Simulation summary

When a (11-20)-oriented CNNb2 surface (P63/mmc, No. 194) (t_film = 7.8 Å) is calculated with HSE06 (remark: doubtful: it includes the strain energy of another functional's geometry), the surface energy is 2.55 J/m2.
When SrPb2SnO (P4/mmm) is calculated with r²SCAN, the formation energy is -0.88 eV/atom.